BaBiI (P4/nmm) was studied in r2SCAN, from the optical spectrum, where its plasma energy of the free electrons equals 4.75 eV. PdGe2 (Pnnm) (wavelength: 633, thickness: 10) was studied in PBEsol, from the optical spectrum, where its plasma energy of the free electrons equals 5.32 eV. NaTa3O7 (I-4m2) was studied in r2SCAN+rVV10, from the optical spectrum, where its plasma energy of the free electrons equals 3.91 eV. Li2PdGe (F-43m) was studied in r2SCAN, from the optical spectrum, where its plasma energy of the free electrons equals 7.45 eV. Within r2SCAN, from the optical spectrum, Li2CuAl (F-43m) is found to have a plasma energy of the free electrons of 7.93 eV. KTaTe3 (P6_3/mmc) was studied in r2SCAN+rVV10, from the optical spectrum, where its plasma energy of the free electrons equals 1.58 eV. LuCd2 (P6/mmm) (wavelength: 550, thickness: 10) was studied in r2SCAN+rVV10, from the optical spectrum, where its plasma energy of the free electrons equals 6.11 eV. Within r2SCAN+rVV10, from the optical spectrum, Hf2Zr2C3Cl2 (P-3m1) is found to have a plasma energy of the free electrons of 2.99 eV. BaRh2B2 (I4/mmm) was studied in r2SCAN, from the optical spectrum, where its plasma energy of the free electrons equals 3.16 eV. Within r2SCAN, from the optical spectrum, Na5Li2Hg (Pmma) is found to have a plasma energy of the free electrons of 4.33 eV. Na2Li2Au (P4/nmm) was studied in r2SCAN, from the optical spectrum, where its plasma energy of the free electrons equals 5.65 eV. LiMgAu2 (Fm-3m) was studied in r2SCAN, from the optical spectrum, where its plasma energy of the free electrons equals 8.37 eV. kotulskite (PdTe) (wavelength: 633, thickness: 10) was studied in r2SCAN+rVV10, from the optical spectrum, where its plasma energy of the free electrons equals 5.77 eV. Within r2SCAN, from the optical spectrum, C14 SrMg2 is found to have a plasma energy of the free electrons of 3.61 eV. PtCdSn (R-3m) was studied in r2SCAN, from the optical spectrum, where its plasma energy of the free electrons equals 7.18 eV. Within r2SCAN, from the optical spectrum, MgZnGa (Pnma) is found to have a plasma energy of the free electrons of 5.62 eV. LuPt2Ga2 (I4/mmm) was studied in r2SCAN, from the optical spectrum, where its plasma energy of the free electrons equals 6.35 eV. AgO (C2/m) was studied in r2SCAN+rVV10, from the optical spectrum, where its plasma energy of the free electrons equals 1.81 eV. Cu2IrO3 (C2/m) was studied in r2SCAN, from the optical spectrum, where its plasma energy of the free electrons equals 1.29 eV. Ta2VSiC (Cmcm) was studied in r2SCAN, from the optical spectrum, where its plasma energy of the free electrons equals 3.80 eV. CaCu2Si (P6_3/mmc) (wavelength: 555, thickness: 10) was studied in PBEsol, from the optical spectrum, where its plasma energy of the free electrons equals 5.53 eV. Li3Cu2P2 (P-4m2) (wavelength: 633, thickness: 10) was studied in PBEsol, from the optical spectrum, where its plasma energy of the free electrons equals 4.67 eV. Within r2SCAN, from the optical spectrum, Sr3Bi4I2 (I4/mmm) is found to have a plasma energy of the free electrons of 5.65 eV. Within r2SCAN, from the optical spectrum, NiBe5B2 (I4/mcm) is found to have a plasma energy of the free electrons of 5.16 eV. MgPdIn (F-43m) (wavelength: 633, thickness: 10) was studied in PBEsol, from the optical spectrum, where its plasma energy of the free electrons equals 7.57 eV. CaIrB (P-6m2) was studied in r2SCAN, from the optical spectrum, where its plasma energy of the free electrons equals 5.09 eV. MgPdSn (Pnma) was studied in r2SCAN, from the optical spectrum, where its plasma energy of the free electrons equals 5.02 eV. LiHgI (Cmcm) was studied in r2SCAN+rVV10, from the optical spectrum, where its plasma energy of the free electrons equals 2.28 eV. BaSn4P5 (R-3m) was studied in r2SCAN, from the optical spectrum, where its plasma energy of the free electrons equals 3.60 eV. LiMgGe (Pmmn) (wavelength: 250, thickness: 10) was studied in PBEsol, from the optical spectrum, where its plasma energy of the free electrons equals 5.44 eV. alpha-LiBi was studied in r2SCAN+rVV10, from the optical spectrum, where its plasma energy of the free electrons equals 8.79 eV. half-Heusler ScPtSn (wavelength: 633, thickness: 10) was studied in PBEsol, from the optical spectrum, where its plasma energy of the free electrons equals 4.15 eV.